Computed values

Pb2CdO2Cl2 (C2/m), at 300 K; r2SCAN+rVV10; lattice heat conductivity 2.0 W/(m K); κL (isotopically pure) 2.0 W/(m K); lattice thermal conductivity κL for 100 nm grains 1.5 W/(m K); lattice component of thermal diffusivity 1.1 mm²/s; CV 1.77 MJ/(m³ K); anharmonic phonon linewidth as a percentage of phonon frequency (weighted by heat capacity) 4.0
monoclinic InLaGeS4 (P21), electrons; r2SCAN+SOC; S at carrier concentration 1e+18 cm⁻³ and T = 300 K -566 μV/K; S at carrier concentration 1e+19 cm⁻³ and T = 300 K -370 μV/K; S at carrier concentration 1e+20 cm⁻³ and T = 300 K -188 μV/K; S at carrier concentration 1e+21 cm⁻³ and T = 300 K -40 μV/K
SrAlH5 (Pbcm), holes; HSE06+SOC; S at carrier concentration 1e+18 cm⁻³ and T = 600 K 586 μV/K; S at carrier concentration 1e+19 cm⁻³ and T = 600 K 392 μV/K; S at carrier concentration 1e+20 cm⁻³ and T = 600 K 229 μV/K; S at carrier concentration 1e+21 cm⁻³ and T = 600 K 151 μV/K
trigonal OsRuSrO6 (P312), 300 K; r2SCAN meta-GGA; 50% thermal conductivity accumulation frequency at 100 nm grain size 69 cm-1; 90% thermal conductivity accumulation frequency at 100 nm grain size 200 cm-1